At the r2SCAN meta-GGA level, Pd5Mn2Sb (I4/mmm) shows a lattice constant a of 4.010 Å, a lattice constant c of 15.40 Å, a density of 10.24 g/cm³ and a mean distance to the nearest neighbour of 2.718 Å.
At the r2SCAN meta-GGA level, Pd3S (Cmcm) (-3% uniaxial strain along [100]) shows a lattice constant a of 7.138 Å, a lattice constant b of 5.403 Å, a lattice constant c of 6.529 Å, a density of 9.267 g/cm³, a mean distance to the nearest neighbour of 2.325 Å and a shortest distance from S to its first shell of neighbours of 2.316 Å. As measured, unstrained Pd3S (Ama2) has a density of 9.58 g/cm³ (single crystal).